Calculated properties

Within BEEF-vdW on rev-vdW-DF2 geometries, an ordered monolayer of the sulfonic acid C6H6O3S (R-SO3H → RSO3* + H*, R = phenyl, H* on a surface anion) on anatase-type TiO₂ with a clean exposed (101) plane (2-molecule cell, 3.45 molecules/nm²) (remark: not checked against measurements) is found to have a monolayer formation energy per molecule from the uncoated substrate and the vapor (negative values favorable) of -1.50 eV.
An ordered monolayer of the alcohol C8H18O (R-OH → RO* + ½ H2, R = octyl) on (0001) face of bare cobalt (2-molecule cell, 5.44 molecules/nm²) was studied in r²SCAN+rVV10 on rev-vdW-DF2 geometries (remark: not checked against measurements), where its monolayer formation energy per molecule from the uncoated substrate and the vapor (negative values favorable) equals -1.31 eV and its substrate work function before coating equals 5.13 eV.
An ordered monolayer of the phosphonic acid C12H27O3P (R-PO(OH)2 → RPO3H* + ½ H2, R = dodecyl) on (100) face of bare copper (2-molecule cell, 4.51 molecules/nm²) was studied in r²SCAN+rVV10 on rev-vdW-DF2 geometries (remark: not checked against measurements), where its monolayer formation energy per molecule from the uncoated substrate and the vapor (negative values favorable) equals -3.02 eV and its substrate work function before coating equals 4.65 eV.
An ordered monolayer of the silanetriol C12H25F3O3Si (O-H* + R-Si(OH)3 → O-Si(OH)2R* + H2O, R = 12,12,12-trifluorododecyl) on hydroxylated (0001) surface of α-Al₂O₃ with a bridging OH coverage of 15.3 per nm² (2-molecule cell, 3.41 molecules/nm²) was studied in r²SCAN+rVV10 on rev-vdW-DF2 geometries (remark: not checked against measurements; the silanes aren't cross-linked), where its monolayer formation energy per molecule from the uncoated substrate and the vapor (negative values favorable) equals -1.45 eV.
An ordered monolayer of the amine C8H19N (R-NH2 → RNH2*, R = octyl) on unmodified HfO₂(1̄11) in the monoclinic phase (2-molecule cell, 4.58 molecules/nm²) was studied in BEEF-vdW on rev-vdW-DF2 geometries (remark: not checked against measurements), where its monolayer formation energy per molecule from the uncoated substrate and the vapor (negative values favorable) equals -1.14 eV.
An ordered monolayer of the carboxylic acid C9H18O2 (R-COOH → RCOO* + ½ H2, R = octyl) on bare W(110) (4.04 molecules per nm², 2 per cell) was studied in r²SCAN+rVV10 on rev-vdW-DF2 geometries (remark: not checked against measurements; a carboxylate has bent over, and binds through its carbon too), where its monolayer formation energy per molecule from the uncoated substrate and the vapor (negative values favorable) equals -2.86 eV.
An ordered monolayer of the phosphonic acid C6H7O3P (R-PO(OH)2 → RPO3H* + ½ H2, R = phenyl) on bare Ru(0001) (3.97 molecules per nm², 2 per cell) was studied in optB88-vdW on rev-vdW-DF2 geometries (remark: not checked against measurements), where its monolayer formation energy per molecule from the uncoated substrate and the vapor (negative values favorable) equals -2.63 eV.